DFT results

We ran PBEsol on Al3P2As in Imm2 (+2% uniaxial strain along [001]) and found that its lowest ω_opt(Γ) (< 0 if imaginary) is 105.4 cm^-1 and its ⟨ε_∞⟩ is 8.768.
When Li2SnMoO6 in R3 is calculated with PET-OMAD-S (machine-learned potential), the lowest ω_opt(Γ) (< 0 if imaginary) is 161.0 cm^-1.
We ran PET-MAD-S 1.6 (machine-learned potential) on ordered Si₀.₅Sn₀.₅ in P6₃mc, hexagonal (uniaxial strain ε = +1% along [1-100]) and found that its lowest ω_opt(Γ) (< 0 if imaginary) is 52.38 cm^-1.
When wurtzite Si₀.₅Ge₀.₅ in P6₃mc, hexagonal ((10-10)-plane biaxial strain: +0.8%) is calculated with PBEsol, the lowest ω_opt(Γ) (< 0 if imaginary) is 68.08 cm^-1.
We ran rev-vdW-DF2 on scacchite (manganous chloride) (remark: not the ground state) and found that its lowest ω_opt(Γ) (< 0 if imaginary) is 136.8 cm^-1.
We ran GFN1-xTB (tight binding) on SnSi₁₃ in R3, rhombohedral and found that its lowest ω_opt(Γ) (< 0 if imaginary) is 91.14 cm^-1.
We ran PET-OMat-S (machine-learned potential) on AlCr₂O₄ in I4₁/amd, tetragonal (remark: doubtful) and found that its lowest ω_opt(Γ) (< 0 if imaginary) is 170.2 cm^-1.
In experiments on BaTiO3 (P4mm), the electronic permittivity is 5.8 (from n squared), the refractive index is 2.365 (at 546 nm) and the size of the birefringence is 0.07 (single crystal). We ran PBEsol on tetragonal barium metatitanate in P4mm, tetragonal and found that its lowest ω_opt(Γ) (< 0 if imaginary) is -117.5 cm^-1, its ⟨ε_∞⟩ is 6.207, its polarization-averaged long-wavelength refractive index is 2.491 and its birefringence Δn (n_e − n_o) is -0.158.
When Ga₂BeO₄ in P2₁/m, monoclinic ((001)-plane biaxial strain: +1.2%) is calculated with PBE, the lowest ω_opt(Γ) (< 0 if imaginary) is 77.57 cm^-1.
When Cu₂CN₂ in I4/mmm, tetragonal ((100)-plane biaxial strain: -1.5%) is calculated with MACE-MPA-0 (machine-learned potential), the lowest ω_opt(Γ) (< 0 if imaginary) is -149.7 cm^-1.
We ran GFN1-xTB (tight binding) on GeSi₅C₆ in P31m, trigonal and found that its lowest ω_opt(Γ) (< 0 if imaginary) is 199.2 cm^-1.
When Ru₂PS₂Br in P2₁, monoclinic is calculated with PET-MAD-S 1.6 (machine-learned potential), the lowest ω_opt(Γ) (< 0 if imaginary) is 145.5 cm^-1.
When ordered Zn₀.₂₅Hg₀.₇₅Se₀.₂₅Te₀.₇₅ in P4/mmm, tetragonal is calculated with MACE-MPA-0 (machine-learned potential), the lowest ω_opt(Γ) (< 0 if imaginary) is -107.8 cm^-1.
When Li₄Au in R-3m, rhombohedral is calculated with PET-OMAD-S (machine-learned potential), the lowest ω_opt(Γ) (< 0 if imaginary) is 39.19 cm^-1.
We ran GFN1-xTB (tight binding) on ordered In₀.₅Ga₀.₅P₀.₅As₀.₅ in R3m, rhombohedral and found that its lowest ω_opt(Γ) (< 0 if imaginary) is 37.57 cm^-1.
We ran PET-OMat-S (machine-learned potential) on ordered GeS₀.₂Se₀.₈ in R-3m, rhombohedral and found that its lowest ω_opt(Γ) (< 0 if imaginary) is -112.0 cm^-1.
When zirconium orthogermanate in I-4m2, tetragonal is calculated with PBE, the lowest ω_opt(Γ) (< 0 if imaginary) is 145.8 cm^-1, the ⟨ε_∞⟩ is 4.452, the polarization-averaged long-wavelength refractive index is 2.110 and the birefringence Δn (n_e − n_o) is 0.021.
We ran PBEsol on ordered SnS₀.₅Se₀.₅ in R-3m, rhombohedral (cell parameters taken from Pb₂SSe) and found that its lowest ω_opt(Γ) (< 0 if imaginary) is -65.28 cm^-1.
When In₃Y₂N₅ in R-3m, rhombohedral is calculated with PET-OMat-S+D3(BJ) (machine-learned potential), the lowest ω_opt(Γ) (< 0 if imaginary) is 71.05 cm^-1.
We ran PBEsol on BeGeP2 in I-42d (-1.5% uniaxial strain along [001]) and found that its lowest ω_opt(Γ) (< 0 if imaginary) is 129.9 cm^-1.
When ordered Hg₀.₅Zn₀.₅Se in R-3m, rhombohedral (cell parameters taken from PbZnSe₂) is calculated with PBEsol, the lowest ω_opt(Γ) (< 0 if imaginary) is -81.49 cm^-1.
When rock-salt aluminium nitride ((110)-plane biaxial strain: -4.5%) is calculated with PBE, the lowest ω_opt(Γ) (< 0 if imaginary) is 478.5 cm^-1.
We ran LDA on InBNAs in R3m (on the lattice of GaBNAs) and found that its lowest ω_opt(Γ) (< 0 if imaginary) is 91.73 cm^-1.
We ran PET-OMat-S (machine-learned potential) on SnTiBa₂O₆ in Fm-3m, cubic (at a pressure of 2 GPa) and found that its lowest ω_opt(Γ) (< 0 if imaginary) is 120.6 cm^-1.
We ran PBEsol on an atomically thin sheet of germanium(II) selenide (+2.4% uniaxial strain along the shortest lattice vector) and found that its lowest ω_opt(Γ) (< 0 if imaginary) is 18.91 cm^-1.
We ran PBE on Mg5ZnO6 in P2/m and found that its lowest ω_opt(Γ) (< 0 if imaginary) is 136.9 cm^-1, its ⟨ε_∞⟩ is 3.454 and its polarization-averaged long-wavelength refractive index is 1.859.
We ran MACE-MPA-0 (machine-learned potential) on TaSbSe₅ in I4mm, tetragonal and found that its lowest ω_opt(Γ) (< 0 if imaginary) is -40.58 cm^-1.
We ran PBE on ZnKP in P6₃/mmc, hexagonal ((0001) biaxial strain, ε_∥ = +2%, ε_⊥ = 0) and found that its lowest ω_opt(Γ) (< 0 if imaginary) is 53.97 cm^-1.
We ran MACE-MPA-0 (machine-learned potential) on orthorhombic barium diiodide in Pnma, orthorhombic ((001)-plane biaxial strain: +1.5%) and found that its lowest ω_opt(Γ) (< 0 if imaginary) is 16.76 cm^-1.
When HfCsF₃ in Pm-3m, cubic is calculated with PBE (remark: doubtful), the lowest ω_opt(Γ) (< 0 if imaginary) is 74.01 cm^-1.
We ran SevenNet-l3i5 (machine-learned potential) on CdBeV4O8 in F-43m and found that its lowest ω_opt(Γ) (< 0 if imaginary) is -390.9 cm^-1.
When ordered Sn₁.₅GeSi₀.₅N₄ in Pm, monoclinic is calculated with SevenNet-l3i5 (machine-learned potential), the lowest ω_opt(Γ) (< 0 if imaginary) is 64.80 cm^-1.